* AlCoTh (space group Pnma), spin-unpolarized: r2SCAN bulk modulus 103 GPa
* AcLaNiO4 (space group I4mm): r2SCAN linear response, Monte Carlo Néel temperature by linear response 242 K
* Ba3F16Pt3 (space group P-1): HSE06 calculated least direct gap 3.03 eV
* CrN2Ti (space group I41/amd): r2SCAN density 5.76 g/cm³, energy above competing phases 32 meV/atom, cohesive energy 5.81 eV/atom, states at Fermi level 0.25 per eV per atom
* primitive tetragonal B4Rh4Y: r2SCAN density of B p states at the Fermi level 0.119 per eV per atom of any kind
* AuCsO5Te (space group Cmcm): r2SCAN formation energy -1.0 eV per atom
* GdNbN2 (space group P63/mmc): r2SCAN density 9.28 g/cm³, energy above competing phases 11 meV/atom, cohesive energy 6.56 eV/atom, states at Fermi level 0.02 per eV per atom
* Co4Ga2WZr (space group R-3m): r2SCAN formation energy -0.3 eV per atom